{"compound": "the gas-phase dissociative ionization e⁻ + OsS → Os + S⁺ + 2 e⁻", "method": "r2SCAN-D4//ωB97X-D3(BJ)", "remark": "not checked against measurements; includes a large, rough spin-orbit shift", "thermochemical threshold energy at 0 K [eV]": 14.67}
{"compound": "gas-phase dissociative ionization e⁻ + cyclopentanone → C5H7O⁺ (SMILES O=C1[CH]CCC1) (rearranged) + H + 2 e⁻", "method": "r2SCAN-D4//ωB97X-D3(BJ)", "thermochemical threshold energy at 0 K [eV]": 11.33}
{"compound": "dissociative attachment of a free electron to TiHF (gas phase, products TiF⁻ and H)", "method": "B2GP-PLYP-D3(BJ)//ωB97X-D3(BJ)", "remark": "not checked against measurements", "thermochemical threshold energy at 0 K [eV]": 1.84}
{"compound": "gas-phase ion-pair formation e⁻ + NMe2 → MeN=CH2⁺ + H⁻ + e⁻", "system": "parent molecule: dimethylaminyl radical", "method": "CCSD(T)//ωB97X-D3(BJ)", "remark": "not checked against measurements", "thermochemical threshold energy at 0 K [eV]": 9.77}
{"compound": "electron-impact cracking of PCl2Br gas to PCl2⁺ + Br + 2e⁻", "method": "PBE0-D3(BJ)//ωB97X-D3(BJ)", "remark": "not checked against measurements", "thermochemical threshold energy at 0 K [eV]": 11.31}
{"compound": "gas-phase dissociative electron attachment e⁻ + MgH(iPr) → MgH + iPr⁻", "method": "ωB97M-V//ωB97X-D3(BJ)", "remark": "not checked against measurements", "thermochemical threshold energy at 0 K [eV]": 2.51}
{"compound": "appearance of F⁺ from gaseous CF3OH under electron impact (co-products: CF2OH + 2 e⁻)", "system": "parent molecule: trifluoromethanol", "method": "B2GP-PLYP-D3(BJ)//ωB97X-D3(BJ)", "remark": "this method's mean absolute error is over its lab check's limit", "thermochemical threshold energy at 0 K [eV]": 22.71}
{"compound": "gas-phase dissociative electron attachment e⁻ + Li(Me-amd) → Li⁻ + Me-amd", "system": "Me-amd: N,N'-dimethylacetamidinato", "method": "ωB97M-V//ωB97X-D3(BJ)", "remark": "not checked against measurements", "thermochemical threshold energy at 0 K [eV]": 3.33}
{"compound": "GaBr + H⁻ channel of DEA to gaseous GaHBr", "method": "CCSD(T)//ωB97X-D3(BJ)", "remark": "not checked against measurements", "thermochemical threshold energy at 0 K [eV]": 0.24}
{"compound": "the gas-phase dissociative ionization e⁻ + AlCl2(hfac) → AlCl2 + hfac⁺ (rearranged) + 2 e⁻", "system": "hfac: hexafluoroacetylacetonato", "method": "ωB97M-V//ωB97X-D3(BJ)", "remark": "not checked against measurements", "thermochemical threshold energy at 0 K [eV]": 15.93}
{"compound": "gas-phase ion-pair formation e⁻ + Zr(OMe)3(SMe) → Zr(OMe)2(SMe)⁺ + OCH3⁻ + e⁻", "method": "r2SCAN-D4//ωB97X-D3(BJ)", "remark": "not checked against measurements", "thermochemical threshold energy at 0 K [eV]": 9.27}
{"compound": "gas-phase dissociative electron attachment e⁻ + GaMe2(NCO) → GaMe(NCO) + CH3⁻", "method": "ωB97M-V//ωB97X-D3(BJ)", "remark": "not checked against measurements", "thermochemical threshold energy at 0 K [eV]": 3.17}
{"compound": "gas-phase ion-pair formation e⁻ + GeHMeCl → GeMeCl⁺ + H⁻ + e⁻", "method": "PBE0-D3(BJ)//ωB97X-D3(BJ)", "remark": "not checked against measurements", "thermochemical threshold energy at 0 K [eV]": 9.94}
{"compound": "the gas-phase ion-pair formation e⁻ + PdH2 → PdH⁺ + H⁻ + e⁻", "method": "ωB97M-V//ωB97X-D3(BJ)", "remark": "not checked against measurements; a species has a lower, rearranged form", "thermochemical threshold energy at 0 K [eV]": 8.86}
{"compound": "dissociative attachment of a free electron to CoCl2(NH2) (gas phase, products CoCl(NH2)⁻ and Cl)", "method": "PBE0-D3(BJ)//ωB97X-D3(BJ)", "remark": "not checked against measurements", "thermochemical threshold energy at 0 K [eV]": 0.78}
{"compound": "F⁻ formation from gaseous CF2Br2 by electron-induced ion-pair dissociation, leaving CFBr2⁺", "method": "B2GP-PLYP-D3(BJ)//ωB97X-D3(BJ)", "remark": "not checked against measurements", "thermochemical threshold energy at 0 K [eV]": 9.34}